Computed values

With MACE-MPA-0 (machine-learned potential), we obtain for SnV<sub>3</sub>S<sub>5</sub>Te<sub>3</sub> (space group P3m1, trigonal) (remark: doubtful: it includes the strain energy of another functional's geometry) a formation energy of -0.47 eV/atom.

Calculations on Ni3AuSn2Sb (space group Cm) (+2% biaxial strain in the (001) plane) with HSE06 yield a calculated band gap of 0.00 eV.

Calculations on Pt<sub>2</sub>ZnPb<sub>2</sub> (space group P-3m1, trigonal) with PET-OMat-S (machine-learned potential) yield a lowest optical phonon at the zone centre (negative if imaginary) of 54.60 cm⁻¹.

Calculations on Ta<sub>3</sub>Ni<sub>4</sub> (space group I4/mmm, tetragonal) (+1.6% biaxial strain in the (110) plane) with EAM (force field) (remark: doubtful: it relaxed to a cell whose proportions differ from the given one's by over 8%) yield an energy relative to the unstrained cell of 5.631 meV/atom and a mean in-plane stress, positive in tension of 4.016 GPa.

With MS1, we obtain for SrIn (space group Cmcm, orthorhombic) a volume of 35.6 Å³/atom.

With PBE0, we obtain for orthorhombic strontium zirconium trioxide (space group Pnma, orthorhombic) (+3% biaxial strain in the (100) plane) a calculated smallest direct gap of 5.733 eV.

With PBEsol, we obtain for CrPt<sub>6</sub>Tl (space group P4/mmm, tetragonal) a formation energy of -0.13 eV/atom.

With r²SCAN+rVV10, we obtain for TiW2Se4Te2 (space group P3m1) a density of 7.847 g/cm³, a mean distance to the nearest neighbour of 2.610 Å, a lattice constant a of 3.399 Å, a lattice constant c of 20.87 Å and a mean distance from the Ti site to its 6 nearest neighbours of 2.728 Å.

With PBEsol+DMFT, we obtain for Hf<sub>2</sub>V<sub>3</sub>Cu (space group R-3m, rhombohedral) a largest lasting moment of a d shell in the paramagnet of 0.352 μB, a largest instantaneous moment of a d shell of 1.958 μB and a mass enhancement of the quasiparticles of 1.260.

With PBEsol, we obtain for CrPtF<sub>6</sub> (space group P-1, triclinic) (remark: doubtful) a largest spin moment on one atom of 2.228 μB.

Calculations on NiAu<sub>2</sub> (space group C2/m, monoclinic) (at 4 GPa) with r²SCAN yield a magnetic moment of 0.20 μB/atom.

Calculations on WTi<sub>2</sub>S<sub>2</sub>Se<sub>4</sub> (space group P3m1, trigonal) (-1% biaxial strain in the (0001) plane) with rev-vdW-DF2 yield a volume of 20.8 Å³/atom.